[HSE06@PBE] WSeTe, 2D sheet (remark: doubtful): CBM depth below vacuum = 3.5 eV